{"formula": "HgZnS2", "sg": "#156", "case": "[11-20] axis strained by +3%, remaining dimensions unchanged", "xc": "DFT (PBEsol)", "remark": "without LO-TO splitting", "top zone-centre optical mode [1/cm]": 313}